Simulation summary

Calculations on an isolated In adatom at the A step of stepped Al(111) (square microfacet) with r²SCAN+rVV10 yield a distance to the nearest Al atom (at the step's foot) of 2.92 Å and a magnitude of its Hirshfeld spin moment (at the step's foot) of 0.00 μB.